{"formula": "strontium platinum arsenide (Sr3Pt4As4)", "sg": "Pmmm, orthorhombic", "xc": "r²SCAN", "⟨q_Bader⟩(Sr) [e]": 1.45, "⟨q_Bader⟩(Pt) [e]": -0.73, "⟨q_Bader⟩(As) [e]": -0.36}
{"formula": "C14H15ClN2O", "sg": "P-1, triclinic", "xc": "r2SCAN+rVV10", "⟨q_Bader⟩(C) [e]": 0.14, "⟨q_Bader⟩(H) [e]": 0.18, "⟨q_Bader⟩(O) [e]": -1.19, "⟨q_Bader⟩(N) [e]": -1.34, "⟨q_Bader⟩(Cl) [e]": -0.76}
{"formula": "sarcopside-type Ni3O8P2", "xc": "r2SCAN+U", "⟨q_Bader⟩(Ni) [e]": 1.41, "⟨q_Bader⟩(P) [e]": 3.85, "⟨q_Bader⟩(O) [e]": -1.49}
{"formula": "Cl2F6NpRb", "sg": "Immm, orthorhombic", "xc": "r2SCAN+rVV10", "⟨q_Bader⟩(Rb) [e]": 0.93, "⟨q_Bader⟩(Np) [e]": 3.02, "⟨q_Bader⟩(Cl) [e]": 0.02, "⟨q_Bader⟩(F) [e]": -0.66}
{"formula": "Ti3Ta3Pt2 intermetallic", "sg": "Pmm2, orthorhombic", "xc": "r²SCAN", "⟨q_Bader⟩(Ti) [e]": 1.11, "⟨q_Bader⟩(Ta) [e]": 0.51, "⟨q_Bader⟩(Pt) [e]": -2.44}
{"formula": "tantalum ruthenium tin boride (Ta2Ru5SnB2)", "sg": "P4/mbm, tetragonal", "xc": "r²SCAN", "⟨q_Bader⟩(Ta) [e]": 1.45, "⟨q_Bader⟩(Ru) [e]": -0.60, "⟨q_Bader⟩(Sn) [e]": 0.56, "⟨q_Bader⟩(B) [e]": -0.24}
{"formula": "SrSn2Bi intermetallic", "sg": "P4/mmm, tetragonal", "xc": "r2SCAN+rVV10", "⟨q_Bader⟩(Sr) [e]": 1.31, "⟨q_Bader⟩(Sn) [e]": -0.35, "⟨q_Bader⟩(Bi) [e]": -0.61}
{"formula": "C16H28Cu4I4N4O2S2", "sg": "P-1, triclinic", "xc": "r2SCAN+rVV10", "⟨q_Bader⟩(I) [e]": -0.48}
{"formula": "rubidium gold telluride (RbAuTe)", "sg": "P6_3/mmc, hexagonal", "xc": "r2SCAN+rVV10", "⟨q_Bader⟩(Rb) [e]": 0.79, "⟨q_Bader⟩(Au) [e]": -0.43, "⟨q_Bader⟩(Te) [e]": -0.36}
{"formula": "OSnSrTe", "sg": "Pnma, orthorhombic", "xc": "r2SCAN+rVV10", "⟨q_Bader⟩(Sr) [e]": 1.55, "⟨q_Bader⟩(Sn) [e]": 0.85, "⟨q_Bader⟩(O) [e]": -1.40, "⟨q_Bader⟩(Te) [e]": -1.01}
{"formula": "SrMgAl2 intermetallic", "sg": "Cmcm, orthorhombic", "xc": "r²SCAN", "⟨q_Bader⟩(Sr) [e]": 1.25, "⟨q_Bader⟩(Mg) [e]": 1.28, "⟨q_Bader⟩(Al) [e]": -1.27}
{"formula": "CaAgZn2 intermetallic", "sg": "Cmcm, orthorhombic", "xc": "r²SCAN", "⟨q_Bader⟩(Ca) [e]": 1.38, "⟨q_Bader⟩(Ag) [e]": -0.80, "⟨q_Bader⟩(Zn) [e]": -0.29}
{"formula": "TiWMn2 intermetallic", "sg": "P4/mmm, tetragonal", "xc": "r²SCAN", "⟨q_Bader⟩(Ti) [e]": 1.30, "⟨q_Bader⟩(W) [e]": -0.20, "⟨q_Bader⟩(Mn) [e]": -0.55}
{"formula": "La2WO6", "sg": "P2/c", "xc": "r²SCAN", "⟨q_Bader⟩(La) [e]": 2.21, "⟨q_Bader⟩(W) [e]": 3.09, "⟨q_Bader⟩(O) [e]": -1.25}
{"formula": "barium cobalt niobium oxide (BaCoNb2O8)", "sg": "P-1, triclinic", "xc": "r2SCAN+U", "⟨q_Bader⟩(Ba) [e]": 1.70, "⟨q_Bader⟩(Co) [e]": 1.72, "⟨q_Bader⟩(Nb) [e]": 2.75, "⟨q_Bader⟩(O) [e]": -1.11}
{"formula": "lutetium gallium selenide (Lu3GaSe2)", "sg": "Immm, orthorhombic", "xc": "r²SCAN", "⟨q_Bader⟩(Lu) [e]": 1.66, "⟨q_Bader⟩(Ga) [e]": -1.98, "⟨q_Bader⟩(Se) [e]": -1.50}
{"formula": "Au2AgGa intermetallic", "sg": "P4/mmm, tetragonal", "xc": "r²SCAN", "⟨q_Bader⟩(Au) [e]": -0.43, "⟨q_Bader⟩(Ag) [e]": 0.24, "⟨q_Bader⟩(Ga) [e]": 0.63}
{"formula": "cesium rubidium technetium bromide (CsRb2TcBr8)", "sg": "P2/m, monoclinic", "xc": "r2SCAN+rVV10", "⟨q_Bader⟩(Cs) [e]": 0.88, "⟨q_Bader⟩(Rb) [e]": 0.84, "⟨q_Bader⟩(Tc) [e]": 1.43, "⟨q_Bader⟩(Br) [e]": -0.50}
{"formula": "La10NiSb5", "sg": "Pmc21", "xc": "r2SCAN+rVV10", "⟨q_Bader⟩(La) [e]": 1.08, "⟨q_Bader⟩(Ni) [e]": -1.81, "⟨q_Bader⟩(Sb) [e]": -1.80}
{"formula": "ScHfZn6 intermetallic", "sg": "Amm2, orthorhombic", "xc": "r²SCAN", "⟨q_Bader⟩(Sc) [e]": 1.48, "⟨q_Bader⟩(Hf) [e]": 1.35, "⟨q_Bader⟩(Zn) [e]": -0.47}
{"formula": "strontium manganese platinum germanide (Sr2MnPt3Ge4)", "sg": "P-4m2, tetragonal", "xc": "r²SCAN", "⟨q_Bader⟩(Sr) [e]": 1.42, "⟨q_Bader⟩(Mn) [e]": 0.62, "⟨q_Bader⟩(Pt) [e]": -1.18, "⟨q_Bader⟩(Ge) [e]": 0.03}
{"formula": "As7BrCuPS7", "sg": "P2_1/c, monoclinic", "xc": "r2SCAN+rVV10", "⟨q_Bader⟩(Cu) [e]": 0.49, "⟨q_Bader⟩(As) [e]": 0.48, "⟨q_Bader⟩(P) [e]": 0.96, "⟨q_Bader⟩(S) [e]": -0.61, "⟨q_Bader⟩(Br) [e]": -0.58}
{"formula": "cesium potassium manganese chloride (Cs2KMnCl6)", "sg": "I4/mmm, tetragonal", "xc": "r2SCAN+U+rVV10", "⟨q_Bader⟩(Cs) [e]": 0.88, "⟨q_Bader⟩(K) [e]": 0.84, "⟨q_Bader⟩(Mn) [e]": 1.64, "⟨q_Bader⟩(Cl) [e]": -0.71}
{"formula": "rubidium lithium chloride (Rb2LiCl3)", "sg": "Cmcm, orthorhombic", "xc": "r2SCAN+rVV10", "⟨q_Bader⟩(Rb) [e]": 0.85, "⟨q_Bader⟩(Li) [e]": 0.90, "⟨q_Bader⟩(Cl) [e]": -0.87}